First-principles data

1. CsCaP (P4/nmm, no. 129), point defect Sc_Ca, substitution level 1/8: HSE06 (remark: doubtful: it includes the strain energy of another functional's geometry) substitution energy 0.6 eV
2. Sc3ZnAl3Ge2 (P31m), Si substituting for Ge, 1 in 6: HSE06 substitution energy 0.1 eV
3. Rb2CdSnCl6 (R-3, no. 148), point defect Ca_Rb, substitution level 1/8: MACE-MPA-0+D3(BJ) (machine-learned potential) substitution energy -1.2 eV
4. Cr2AlC MAX phase (P6_3/mmc, no. 194), point defect Ta_Cr, substitution level 1/16: TM (remark: doubtful: it includes the strain energy of another functional's geometry) substitution energy -0.2 eV
5. HfTiB4 (I-4m2, no. 119), point defect Nb_Ti, substitution level 1/9: PBEsol substitution energy 0.5 eV
6. CaNbRh (P4/nmm, no. 129), point defect Ba_Ca, substitution level 1/8: SOGGA substitution energy 0.7 eV
7. Fe5Co3Pt8 (Pm, no. 6), point defect Ga_Fe (site 3 of 5), substitution level 1/10: r²SCAN+rVV10 (remark: doubtful: it includes the strain energy of another functional's geometry) substitution energy -0.6 eV
8. thortveitite-type Sc2Ge2O7, point defect Ag_Ge, substitution level 1/6: HSE06 substitution energy 8.2 eV
9. PdZnIn4 (P4/mmm, no. 123), point defect Al_In, substitution level 1/16: PET-MAD-S 1.6 (machine-learned potential) substitution energy 0.2 eV
10. Ta3W2Mo2P7 (P3m1), Mn substituting for W (site 1 of 2), 1 in 6: MACE-MPA-0 (machine-learned potential) substitution energy -0.2 eV
11. Mn2CoAl (F-43m, no. 216), point defect Rh_Co, substitution level 1/8: r²SCAN+rVV10 substitution energy -1.1 eV
12. CuHg2GaS4 (I-4), In substituting for Hg (site 1 of 2), 1 in 8: r²SCAN+rVV10 substitution energy -0.2 eV
13. K2H2FeOF5 (C2/c, no. 15), point defect Sr_K, substitution level 1/8: PBEsol substitution energy -3.0 eV
14. chalcopyrite ZnGeP2, point defect Pt_Ge, substitution level 1/8: MS-B86bl (remark: doubtful: it includes the strain energy of another functional's geometry) substitution energy 1.1 eV
15. NbSi4C5 (P3m1), Fe substituting for Nb, 1 in 7: r2SCAN substitution energy -0.3 eV
16. Rb2SiS3 (C2/m), K substituting for Rb (5-fold site), 1 in 12: MS0 (remark: doubtful: it includes the strain energy of another functional's geometry) substitution energy 0.1 eV